| Crystal | Symmetry | System | Method | N(E) within ~0.4 eV of E$_{F}$ [states/eV per atom] |
|---|---|---|---|---|
| Ti$_{3}$TaNb$_{3}$C$_{7}$ | R3m, no. 160 | chlorine-on-carbon substitution (site 5 of 7), 14.3% Cl doping | HSE | 0.275 |
| Ti$_{3}$Nb$_{2}$Al$_{2}$C$_{3}$ | R3m, no. 160 | zirconium-on-niobium substitution (site 2 of 2), 25% Zr doping | GGA-PBEsol | 0.358 |